Simulation summary

compound; space group; system; theory; remark; result
a-InGaZnO4 with OH coverage of 6.9 nm⁻²; -; Cl atom (bonded to Ga of the surface) of reacted SiHCl3 (split into Cl2HSi (on O) and Cl (on Ga)), coverage 0.86 × 10¹⁴ cm⁻²; r2SCAN on r2SCAN+rVV10 geometries; "one small patch, and a learned potential made the glass; the surface is metastable, as it has a lower form; other products may be lower"; "ground-state Bader charge of Cl -0.63 e; Bader charge of Cl with the core hole (hole charge included) 0.10 e; core-hole-induced increase in the adsorbate's Bader electron count (overestimates CT) 0.24"
clean GaN(11-20); -; "reaction Mg(C5H5)2(g) → MgC5H5* + C5H5* (dissociative adsorption; MgC5H5 goes to the Ga atom and C5H5 to the N atom) at two top atoms that surface each other across a trough (bare Ga and bare N), 1.14 nm² cell"; r2SCAN+rVV10; -; ΔZPE_ads before reaction -0.01 eV
gas-phase dissociative ionization e⁻ + AlMe2(AsH3) → AlMe(AsH3) + CH3⁺ + 2 e⁻; -; -; CCSD(T)//ωB97X-D3(BJ); not checked against measurements; thermodynamic threshold energy at 0 K 11.85 eV
NiF adsorbed on Ni/Si-terminated NiSi(010) (axes b < a < c); -; -; rev-vdW-DF2; this method missed its lab check; formation energy referenced to solid Ni and gas-phase HF and H2 -0.71 eV
gas-phase dissociation MgH(NEtMe) → MgH + NEtMe; -; -; CCSD(T)//ωB97X-D3(BJ); not checked against measurements; 0 K bond dissociation energy 3.09 eV
I-precovered Rh(111) (6.0 I per nm²) with adsorbed H2; -; supercell area of 1.01 nm²; r2SCAN+rVV10//rev-vdW-DF2; "the same calculation in rev-vdW-DF2 missed its lab check on clean surfaces; it may split as it lands; the slab's lower magnetic state isn't used"; adsorption energy difference from the bare surface (positive if weaker) 0.20 eV
non-polar orthorhombic HfO2 (space group Pbcn) doped with 12.5 cat.% Bi and charge-balanced by oxygen vacancies on 3.12% of oxygen sites; -; unstressed, disorder represented by a single Hf28Bi4O62 quasirandom cell; LDA; not checked against measurements; "min(a_pc, b_pc, c_pc) 4.956 angstrom; middle pseudocubic lattice parameter 5.163 angstrom; longest pseudocubic lattice constant 5.594 angstrom"
CoSi thermal ALD with alternating Co(CO)3(NO) and SiH2I2 pulses, Co(CO)3(NO) first, on CoSi(100) with mixed Co–Si termination; -; doses: 10 Pa for 2 s then 100 Pa for 10 s, with 5 s purges; a mean-field microkinetic model on RPBE//rev-vdW-DF2 (worse than guessing on published processes); "this model missed its lab check; growth from the precursor alone may be false; the model has no sink for the precursor's carbon, so any that stays limits growth; some by-products' volatility is assumed; saturation is unsure, as dense layers rebuild the surface; self-limited growth, off the film's composition, with solid Si3N4 favoured"; "net growth per cycle of cobalt at a deposition temperature of 200 °C 0.64 atoms/nm²; net growth per cycle of silicon at a deposition temperature of 200 °C 1.3 atoms/nm²"
reaction cyclo[CH(SiI3)CHCHCHCH]* → cyclo[CH(SiI2)CHCHCHCH]* + I* on Si-terminated C49-TiSi2(021) (axes a < c < b); -; -; optB88-vdW//rev-vdW-DF2; not checked against measurements; reaction energy at infinite separation of the adsorbed species -0.89 eV
zinc-blende Ge0.5Si0.5; F-43m; manganese-for-germanium substitution, ordered supercell, q = 0, 3 unpaired spins, defect density 1e20 cm⁻³; PBEsol (partly with r2SCAN force constants) + T-matrix and Boltzmann transport; "the same calculation in r2SCAN missed its lab check; leaves out scattering by the defect's spin or reorientation; rough, as its electronic state depends on the k-points; the real, disordered material conducts heat much less well"; "lattice thermal conductivity κ_L at 300 K in the mass-only approximation for defect scattering 101 W/m-K; phonon thermal conductivity at 300 K with defect-induced force-constant changes but no mass difference 24.9 W/m-K"
Ir(C2H4)* → Ir* + C2H4* on the Al/Ir-terminated (110) surface of IrAl; -; -; harmonic transition-state theory on rev-vdW-DF2; "this method missed its lab check on barriers; no saddle was found on the path"; "log10(k_1/s⁻¹), forward step, T = 200 °C 1.0; log10(k_1/s⁻¹), forward step, T = 300 °C 3.1; log10(k_1/s⁻¹), forward step, T = 400 °C 4.6; 300 °C reverse rate constant per site at unit coverages, log10(k/s⁻¹) 7.4"
amorphous Ga-Zn mixed oxide with a molar Ga-to-Zn ratio of 2:1; -; Ga atom (bonded to 5 O at 1.82 to 2.16 Å), defect-free quenched configuration #1; LAK on r2SCAN geometries; "such values missed their lab check; a learned potential made the glass; the sign means little, as η is near 1"; C_Q(⁷¹Ga) -21.3 MHz
hafnium copper phosphide (Hf4CuP); P4/mcc; geometry optimized at the r²SCAN level; PBEsol + Boltzmann transport with a constant relaxation time; the same calculation in r2SCAN missed its lab check on Hall coefficients for a constant mean free path; "initial slope dρ_H/dB of the ordinary Hall resistivity for B ∥ a at 295 K (negative if electron-like) -0.343 ×10⁻¹⁰ m³/C; low-field ordinary Hall coefficient R_H at 295 K for B ∥ c 0.800 ×10⁻¹⁰ m³/C; ordinary ⟨R_H⟩ (295 K, B → 0, orientation average) 0.038 ×10⁻¹⁰ m³/C"
ordered Hf0.5Zr0.5O2; Pc; carbon-for-oxygen substitution neighboring hydrogen at an interstitial site, polar orthorhombic phase, Hf and Zr in alternate (001) planes, charge 0, spin 1/2, on the O site with 2 Hf and 1 Zr at a mean 2.11 Å, about C1 symmetry, nucleus: Hf with 6 O at 2.05 to 2.23 Å, 1 C at 2.29 Å and 1 H at 2.48 Å, 2.29 Å from the atom with the most spin; DD-PBE0 on HSE06 geometries; this charge is never the stable one; ∫(ρ↑ − ρ↓) dV over the atom's Voronoi cell 0.063 electrons
H-transfer step from adsorbed CHC(O)CHO to the Cu(111) surface, CHC(O)CHO* → CHC(O)CO* + H*; -; -; RPBE//rev-vdW-DF2; not checked against measurements; reaction energy at infinite separation of the adsorbed species 0.63 eV
gas-phase reaction SiBr2Cl2 → SiBrCl2 + Br; -; -; PBE0-D3(BJ); -; "enthalpy change for the reaction at 298 K 365.8 kJ/mol; ΔS_rxn (298 K, 1 bar) 147 J/(mol K)"